At the PBEsol on r²SCAN+rVV10 geometries level, a free-standing ZrO2 slab (parent phase: monoclinic P21/c, orientation: (-111), cation layers: 6) (2 H2O per face per 44 Å² cell, 1 Sr_Zr and 1 O vacancy, dopants in the central layers) (remark: not checked against measurements) shows an energy of solution of rock-salt SrO with formation of monoclinic ZrO2 of 1.371 eV per Sr. At the PBEsol on HSE06 geometries level, Cd on In's site in bixbyite In2O3 (Ia-3) (charge 0, spin 1/2, on the In site with 6 O at a mean 2.19 Å, about C2 symmetry, nucleus: In with 6 O at 2.13 to 2.23 Å, 2.22 Å from the atom with the most spin, mean of 2 alike) shows a quadrupolar coupling constant C_Q of ¹¹⁵In of 114 MHz and a net unpaired spin inside the atomic Voronoi polyhedron of 0.000 electrons. According to HSE06, a complex of a Mg substitutional on Al and an Al vacancy defect in wurtzite AlN (P63mc) (overall spin moment 2 μB when the defect charge is -2, 1 μB when it is -3) (remark: the pair isn't bound at some charges; such barriers missed their lab check, and real ones can be far lower) has a non-radiative electron-capture barrier by Marcus theory, starting from charge state -2 of 1.33 eV and a nonradiative hole capture barrier in the Marcus approximation, charge state -3 before capture of 1.56 eV. At the r²SCAN+rVV10 level, isolated Re atom on defective free-standing ML InSe (one V_Se, upper face) (relaxed adsorption geometry, approach from above) (remark: this method missed its lab check) shows a Δz from the sheet mid-plane (positive upward) of 2.70 Å.